DFT results

When the metal with the most spin at an O vacancy holding one H (charge 0; with one electron trapped on metals) in amorphous 5:1:6 indium-gallium-zinc oxide is calculated with HSE06 on r2SCAN geometries (remark: not checked against measurements; a learned potential made the glass; this method's Ga and In couplings were 30 to 70% too small in two measured radicals; the isotropic part lacks core polarization; such forms are almost never the stable ones; most sites may ionize in a larger cell; some sites aren't minima in HSE06; some sites have a separate and much higher structure than the next lower charge's), the isotropic ¹¹⁵In hyperfine coupling (mean over 9 sites where that is In) is 4018 MHz, the isotropic ¹¹⁵In hyperfine coupling (lowest of 9 sites where that is In) is 1974 MHz, the isotropic ¹¹⁵In hyperfine coupling (highest of 9 sites where that is In) is 7521 MHz, the scatter (1σ) of the isotropic ¹¹⁵In hyperfine coupling (over 9 sites where that is In) is 1723 MHz, the isotropic ¹¹⁵In hyperfine coupling (mean over the 3 sites where it's bonded to 3 O) is 3791 MHz and the isotropic ¹¹⁵In hyperfine coupling (mean over the 4 sites where it's bonded to 4 O) is 2983 MHz.

When an In atom (neighbours O at 2.11, 2.13, 2.14, 2.18 and 2.23 Å; nearest metal Ga at 2.95 Å; 4.95 Å from the defect) at an O vacancy with one H 2.3 Å away (charge 0; as H on metal; the missing O was bonded to 2 Ga and 1 Zn; the metals nearest to the vacant site are Ga at 1.6 Å, Zn at 2.6 Å, Ga at 2.9 Å, Zn at 3.4 Å and Ga at 3.4 Å) in amorphous In-Ga-Zn oxide (In:Ga:Zn = 2:3:1) is calculated with LAK on r2SCAN geometries (remark: not checked against measurements; a learned potential made the glass; the isotropic part lacks core polarization; this form is never the stable one in HSE06), the isotropic ¹¹⁵In hyperfine coupling is 247 MHz, the principal ¹¹⁵In hyperfine value (smallest in size) is 242 MHz, the principal ¹¹⁵In hyperfine value (middle in size) is 242 MHz and the principal ¹¹⁵In hyperfine value (largest in size) is 257 MHz.

We ran r2SCAN on an In atom (neighbours O at 2.06, 2.13 and 2.19 Å; nearest metal Ga at 3.12 Å; 2.06 Å from the defect) with the most spin in its sphere at an O vacancy (charge +1; the missing O was bonded to 1 In and 2 Ga; nearest metals In at 2.1 Å, Ga at 2.2 Å, Ga at 2.4 Å, Ga at 2.8 Å and Ga at 2.8 Å) in amorphous InGaO_x (In/Ga = 1/5) (remark: not checked against measurements; a learned potential made the glass; this method's Ga and In couplings were 30 to 70% too small in two measured radicals; the isotropic part lacks core polarization; this form is never the stable one in HSE06) and found that its isotropic ¹¹⁵In hyperfine coupling is 6729 MHz, its principal ¹¹⁵In hyperfine value (smallest in size) is 6645 MHz, its principal ¹¹⁵In hyperfine value (middle in size) is 6648 MHz and its principal ¹¹⁵In hyperfine value (largest in size) is 6893 MHz.

When an In atom (neighbours O at 2.04, 2.07, 2.12, 2.14 and 2.20 Å; nearest metal Ga at 3.15 Å; 3.76 Å from the defect) at an O vacancy holding one H (charge 0; as H on metal; the missing O was bonded to 1 In, 2 Ga and 1 Zn; nearest metals Ga at 1.8 Å, Zn at 2.1 Å, In at 2.3 Å, Ga at 2.4 Å and In at 3.3 Å) in amorphous InGaZnO4 is calculated with HSE06 on r2SCAN geometries (remark: not checked against measurements; a learned potential made the glass; it may ionize in a larger cell; this method's Ga and In couplings were 30 to 70% too small in two measured radicals; the isotropic part lacks core polarization; this form is never the stable one in HSE06), the isotropic ¹¹⁵In hyperfine coupling is 109 MHz, the principal ¹¹⁵In hyperfine value (smallest in size) is 106 MHz, the principal ¹¹⁵In hyperfine value (middle in size) is 107 MHz and the principal ¹¹⁵In hyperfine value (largest in size) is 115 MHz.

When an In atom (neighbours O at 2.07, 2.09, 2.18 and 2.21 Å; nearest metal Zn at 2.99 Å; 2.61 Å from the defect) at an O vacancy holding one H (charge 0; as H on metal; the missing O was bonded to 2 In and 2 Zn; nearest metals In at 2.0 Å, Zn at 2.1 Å, Zn at 2.3 Å, In at 2.6 Å and Zn at 2.7 Å) in amorphous In-Zn oxide (In:Zn = 1:3) is calculated with r2SCAN (remark: not checked against measurements; a learned potential made the glass; it may ionize in a larger cell; this method's Ga and In couplings were 30 to 70% too small in two measured radicals; the isotropic part lacks core polarization; this form is never the stable one in HSE06), the isotropic ¹¹⁵In hyperfine coupling is 1022 MHz, the principal ¹¹⁵In hyperfine value (smallest in size) is 978 MHz, the principal ¹¹⁵In hyperfine value (middle in size) is 982 MHz and the principal ¹¹⁵In hyperfine value (largest in size) is 1107 MHz.

When an In atom (neighbours O at 2.07, 2.09, 2.12, 2.13 and 2.16 Å; nearest metal In at 3.16 Å; 5.01 Å from the defect) at an O vacancy holding one H (charge 0; as H on metal; the missing O was bonded to 2 Ga and 1 Zn; nearest metals Ga at 2.0 Å, Zn at 2.0 Å, Ga at 2.1 Å, Ga at 3.4 Å and Zn at 3.9 Å) in amorphous 1:3:2 indium-gallium-zinc oxide is calculated with HSE06 on r2SCAN geometries (remark: not checked against measurements; a learned potential made the glass; this method's Ga and In couplings were 30 to 70% too small in two measured radicals; the isotropic part lacks core polarization; this form is never the stable one in HSE06), the isotropic ¹¹⁵In hyperfine coupling is 162 MHz, the principal ¹¹⁵In hyperfine value (smallest in size) is 157 MHz, the principal ¹¹⁵In hyperfine value (middle in size) is 157 MHz and the principal ¹¹⁵In hyperfine value (largest in size) is 170 MHz.

We ran HSE06 on r2SCAN geometries on an In atom (neighbours O at 2.08, 2.11, 2.12, 2.16 and 2.16 Å; nearest metal Ga at 3.10 Å; 5.75 Å from the defect) at an O vacancy holding one H (charge 0; as H on metal; the missing O was bonded to 1 In, 1 Ga and 1 Zn; nearest metals In at 1.9 Å, Ga at 1.9 Å, Zn at 2.3 Å, Ga at 3.5 Å and Ga at 3.7 Å) in amorphous 1:4:1 indium-gallium-zinc oxide (remark: not checked against measurements; a learned potential made the glass; it may ionize in a larger cell; this method's Ga and In couplings were 30 to 70% too small in two measured radicals; the isotropic part lacks core polarization; this form is never the stable one in HSE06) and found that its isotropic ¹¹⁵In hyperfine coupling is 273 MHz, its principal ¹¹⁵In hyperfine value (smallest in size) is 270 MHz, its principal ¹¹⁵In hyperfine value (middle in size) is 270 MHz and its principal ¹¹⁵In hyperfine value (largest in size) is 281 MHz.